CsRbNa2TiTe4 [P2]
functional: DFT (LDA)
mixing enthalpy with respect to C222 Cs2Na2TiTe4 and C222 Rb2Na2TiTe4: -1.190 meV atom⁻¹